tetragonal ordered Cs0.5Rb0.5NaS in P4mm, tetragonal, neutral sulfur vacancy (site 1 of 2), 48 atoms per supercell; r2SCAN meta-GGA; mean radial displacement of the defect's first coordination shell (positive outward): 0.003 Å; maximum change in position of a host atom: 0.170 Å
tetragonal Sr2MgGa3Sn4 in P-4m2, tetragonal, neutral magnesium-on-strontium antisite, 30 atoms per supercell; r2SCAN meta-GGA; mean radial displacement of the defect's first coordination shell (positive outward): -0.047 Å; maximum change in position of a host atom: 0.191 Å
tetragonal Ba2Pt4Ga3Sn in P-4m2, tetragonal, neutral platinum vacancy (site 1 of 3), 30 atoms per supercell; r2SCAN meta-GGA; mean radial displacement of the defect's first coordination shell (positive outward): 0.027 Å; maximum change in position of a host atom: 0.117 Å
tetragonal Sr3Mg4Y in P4/mmm, tetragonal, neutral yttrium vacancy, 32 atoms per supercell; r2SCAN meta-GGA; mean radial displacement of the defect's first coordination shell (positive outward): -0.318 Å; maximum change in position of a host atom: 0.330 Å
orthorhombic LiH2SeI in Pmma, orthorhombic, neutral lithium vacancy, 40 atoms per supercell; r2SCAN meta-GGA; mean radial displacement of the defect's first coordination shell (positive outward): 0.031 Å; maximum change in position of a host atom: 0.505 Å
monoclinic Mg3Pb3S4Se2 in C2, monoclinic, neutral selenium-on-sulfur antisite (3-fold site), 36 atoms per supercell; r2SCAN meta-GGA (remark: doubtful: a label or description may not fit the structure that was computed); mean radial displacement of the defect's first coordination shell (positive outward): 0.150 Å
TiSiO4 in P63mc, neutral O vacancy (site 1 of 2), 36-atom cell; r2SCAN meta-GGA; mean radial displacement of the defect's first coordination shell (positive outward): -0.271 Å; maximum change in position of a host atom: 0.344 Å
trigonal Mg3ScZn8 in P3m1, trigonal, neutral zinc vacancy (site 1 of 4), 36 atoms per supercell; r2SCAN meta-GGA; mean radial displacement of the defect's first coordination shell (positive outward): -0.056 Å; maximum change in position of a host atom: 0.103 Å